Simulation summary

With DD-r²SCANH with spin-orbit coupling, we obtain for orthorhombic Ag3PSe4 (No. 31) a calculated band-gap energy of 1.54 eV.